NiNb4S8 (nickel niobium sulfide) (P6_3/mmc) by r²SCAN => Ni 3d partial density of states at the Fermi level per eV per Ni atom 0.27, Nb 4d partial density of states at the Fermi level per eV per Nb atom 0.68, S 3p partial density of states at the Fermi level per eV per S atom 0.11
Ru2ZnSi2 (ruthenium zinc silicide) (P4/mbm) by r²SCAN => Ru 4d partial density of states at the Fermi level per eV per Ru atom 0.60, Zn 3d partial density of states at the Fermi level per eV per Zn atom 0.012, Si 3p partial density of states at the Fermi level per eV per Si atom 0.15
intermetallic HfTi5Ga6 (Immm) by r²SCAN => Hf 5d partial density of states at the Fermi level per eV per Hf atom 0.68, Ti 3d partial density of states at the Fermi level per eV per Ti atom 1.08, Ga 4s partial density of states at the Fermi level per eV per Ga atom 0.020, Ga 4p partial density of states at the Fermi level per eV per Ga atom 0.15
intermetallic YTi2Pt9 (P4/mmm) by r²SCAN => Y 4d partial density of states at the Fermi level per eV per Y atom 0.042, Ti 3d partial density of states at the Fermi level per eV per Ti atom 0.13, Pt 5d partial density of states at the Fermi level per eV per Pt atom 0.37
Sc3CoGa3Si2 (scandium cobalt gallium silicide) (P-62m) by r²SCAN => Sc 3d partial density of states at the Fermi level per eV per Sc atom 0.43, Co 3d partial density of states at the Fermi level per eV per Co atom 0.39, Ga 4s partial density of states at the Fermi level per eV per Ga atom 0.011, Ga 4p partial density of states at the Fermi level per eV per Ga atom 0.11, Si 3p partial density of states at the Fermi level per eV per Si atom 0.069
Ir2AgZn9 (P4/mmm) by r²SCAN => Ir 5d partial density of states at the Fermi level per eV per Ir atom 0.47, Ag 4d partial density of states at the Fermi level per eV per Ag atom 0.028, Zn 3d partial density of states at the Fermi level per eV per Zn atom 0.008
Ge3 La1 Rh6 Si1 (P-6m2) by r²SCAN => La 5d partial density of states at the Fermi level per eV per La atom 0.32, La 4f partial density of states at the Fermi level per eV per La atom 0.047, Rh 4d partial density of states at the Fermi level per eV per Rh atom 0.42, Ge 4s partial density of states at the Fermi level per eV per Ge atom 0.039, Ge 4p partial density of states at the Fermi level per eV per Ge atom 0.14, Si 3p partial density of states at the Fermi level per eV per Si atom 0.13
C2 N1 O2 Sc6 (C2/m) by r²SCAN => Sc 3d partial density of states at the Fermi level per eV per Sc atom 0.36, C 2p partial density of states at the Fermi level per eV per C atom 0.036, O 2p partial density of states at the Fermi level per eV per O atom 0.023, N 2p partial density of states at the Fermi level per eV per N atom 0.017
YbFe2O4 (C2/m) by r2SCAN+U => Yb 5d partial density of states at the Fermi level per eV per Yb atom 0.005, Yb 4f partial density of states at the Fermi level per eV per Yb atom 3.36, Fe 3d partial density of states at the Fermi level per eV per Fe atom 0.50, O 2p partial density of states at the Fermi level per eV per O atom 0.076
Sr2Au3SnGe4 (P-4m2) by r²SCAN => Sr 4d partial density of states at the Fermi level per eV per Sr atom 0.23, Au 5d partial density of states at the Fermi level per eV per Au atom 0.11, Sn 5s partial density of states at the Fermi level per eV per Sn atom 0.065, Sn 5p partial density of states at the Fermi level per eV per Sn atom 0.20, Ge 4s partial density of states at the Fermi level per eV per Ge atom 0.042, Ge 4p partial density of states at the Fermi level per eV per Ge atom 0.38
intermetallic NiPdPtCu (I-4m2) by r²SCAN => Ni 3d partial density of states at the Fermi level per eV per Ni atom 1.00, Pd 4d partial density of states at the Fermi level per eV per Pd atom 0.48, Pt 5d partial density of states at the Fermi level per eV per Pt atom 0.60, Cu 3d partial density of states at the Fermi level per eV per Cu atom 0.24
intermetallic Ta3Cr2Ru (P4/mmm) by r²SCAN => Ta 5d partial density of states at the Fermi level per eV per Ta atom 0.24, Cr 3d partial density of states at the Fermi level per eV per Cr atom 0.61, Ru 4d partial density of states at the Fermi level per eV per Ru atom 0.24